Computed values

PBEsol on HSE06 geometries gives Al incorporated on the Zr sublattice paired with W incorporated on the Hf sublattice in HfZrO4 (hafnium zirconium oxide) (space group #7) (polar orthorhombic phase, Hf and Zr in alternate (001) planes, charge -3, spin 1, about C1 symmetry, nucleus: Hf with 7 O at 2.07 to 2.22 Å, 3.31 Å from the atom with the most spin) (remark: hardly checked against measurements for such a metal; the isotropic part lacks core polarization) a ¹⁷⁷Hf Fermi contact hyperfine interaction of 7.39 MHz and a ¹⁷⁷Hf anisotropic hyperfine parameter b (A∥ = a + 2b) of 0.51 MHz.
RPBE//rev-vdW-DF2 predicts that SiH(CH3)3* dissociation to Si(CH3)3* + H* on I/Mo(110) with 5.3 I atoms/nm² (1.12 nm² of surface per periodic cell) (remark: the reactant is unbound in this method, so this means little) has an activation barrier relative to the adsorbed reactant of 1.73 eV.
r2SCAN+rVV10 predicts that a 2-atom tungsten cluster on the α-cristobalite SiO2(101) surface functionalized with 4.9 Si-CH3 groups/nm² (remark: this method missed its lab check; reactions weren't searched for, so a lower one may exist) has a relative energy of the surface-bond-cleaving geometry versus the lowest-lying intact geometry of -0.80 eV.
LDA predicts that wurtzite GaN with Ca on 8.33% of the cation sites and Sn on 8.33% of the cation sites (stress-free, one quasi-random Ga40Ca4Sn4N48 cell, uniform polarization reversal through the layered hexagonal structure) (remark: the same calculation in r2SCAN+rVV10 missed its lab check; real films switch at far lower fields) has an Ec (intrinsic, max. path slope, forward) of 35.4 MV/cm and an intrinsic coercive field from the maximum slope of the switching path, backward of 33.3 MV/cm.
harmonic transition-state theory on optB88-vdW//rev-vdW-DF2 gives the reaction Rh(cod)(Cp)* → Rh(cod)* + (Cp)* on Rh(211) precovered with 7.3 CO per nm² (1.78 nm² cell, cod: 1,5-cyclooctadiene) (remark: the same calculation in rev-vdW-DF2 missed its lab check on clean surfaces' barriers; may be too fast, as any rise to the separated fragments isn't counted) a log10 γ (reaction probability per gas-phase collision with the surface, no blocking by the layer, 300 °C) of 0.0.
HSE06 gives Sr incorporated on the Ga sublattice in GaAl7N8 (gallium aluminum nitride) (space group #8) (atomically ordered alloy, each species in equilibrium with its pure elemental phase) (remark: a lower state may be missing; not checked against measurements) an E_form (EF at midgap) of 3.27 eV, a favored charge state for the Fermi level at the gap center of -1 e, a defect formation energy at the valence band maximum (q = +2) of 3.74 eV, a defect formation energy at the valence band maximum (q = +1) of 3.91 eV, a defect formation energy at the valence band maximum (q = 0) of 4.53 eV and a defect formation energy at the valence band maximum (q = -1) of 5.88 eV.
HSE06 on r2SCAN+rVV10 geometries predicts that orthorhombic Pca2_1 ZrO2 with La and Sc on 3.12% and 3.12% of the cation sites and compensating V_O on 1.56% of the O sites (at zero stress, one Zr30LaScO63 SQS realization, spatially uniform switching, roles of polar and spacer layers exchanged) has a calculated band-gap energy (at the transition state) of 5.1 eV.
PBEsol on rescaled r2SCAN geometries gives a free-standing (100) nanofilm (thickness 0.89 nm) of TaC (tantalum carbide) (space group #225) (4-layer slab at 300 K, current in the [011] direction) (remark: not checked against measurements) a ballistic conductance normalised to width of 11.7 G₀/nm, a ballistic electrical conductance divided by cross-section area of 1.02 ×10¹⁵ S/m², a bulk-normalized ballistic conductance per area of 0.942 and a bulk-normalized conductivity (CRTA, same τ as bulk) of 0.817.
r²SCAN predicts that Ge3N4 (space group #176) (β-Si3N4-type phase, (01-10)[0001] slip system, shear with all other strains free to relax) has a relative change in shear-plane spacing at 1.4% shear strain of 0.0 %, a relative change in shear-plane spacing at 3.5% shear strain of 0.0 %, a relative change in shear-plane spacing at 7% shear strain of 0.0 %, a relative change in shear-plane spacing at 10.5% shear strain of -0.1 %, a relative change in shear-plane spacing at 14% shear strain of -0.2 % and a relative change in shear-plane spacing at 17.5% shear strain of -0.5 %.
PBEsol on r2SCAN geometries predicts that interstitial O (2.4 Å into the electrode from the electrode's outer plane; nearest its centre are O at 0.0 Å, Ti at 2.1 Å and Ti at 2.2 Å) in a stack of m-HfO2(010) with TiN(001) top and bottom electrodes and 7.5 additional O atoms per nm² (remark: atoms' shifts narrowly missed their lab check; one small model of the interface; includes a wider rearrangement of the stack) has a defect-induced initial-state Ti 2p core-level shift for one atom 2.1 Å from the defect center of 0.18 eV, a change in Ti 2p binding energy on introducing the defect (initial-state model, single atom, lower in value of 2 kinds of site 2.2 Å from the defect centre) of -0.08 eV, a mean initial-state Ti 2p core-level shift (CLS) in binding energy due to the defect for 3 atoms at 2.2 Å from its centre (higher in value of 2 inequivalent sets there) of 0.12 eV, a defect-induced initial-state N 1s core-level shift for one atom 2.8 Å from the defect center of -0.18 eV, a defect-induced initial-state Ti 2p core-level shift for one atom 2.8 Å from the defect center of -0.39 eV and a change in N 1s binding energy on introducing the defect (initial-state model, single atom, lower in value of 2 kinds of site 2.9 Å from the defect centre) of -0.12 eV.
B3LYP-D4/C-PCM predicts that INT2 for Si–O cleavage by H3PO4 in the SiO2 cluster model Si(OSiH3)(OH)2-OSiH3 in aqueous solution (2 further explicit waters, etchant at 1 mol/L, associative path; at this point: adduct) has a Si–O_LG distance (LG: leaving group) of 1.957 Å.
r²SCAN gives a Zn atom (bonded to 4 O; 3.01 Å from the defect) at an O vacancy with one H 4.0 Å away (charge +1; as H on metal; the missing O was bonded to 1 In and 2 Zn; the metals nearest to the vacant site are Zn at 1.8 Å, In at 2.2 Å, Zn at 2.3 Å, In at 2.8 Å and Ga at 3.1 Å) in amorphous InGaZnO4 cooled from the melt at 270 K/ps (remark: not checked against measurements; a learned potential made the glass; includes a lasting rearrangement of the glass; without the cell's charged background, about 0.2 eV higher per unit of positive charge; with the core hole its sign may differ) an initial-state Zn 1s core-level binding energy shift relative to the Zn average in the defect-free film of -0.02 eV and an initial-state contribution to the Zn 1s binding energy shift, referenced to the same atom with no defect present of 0.20 eV.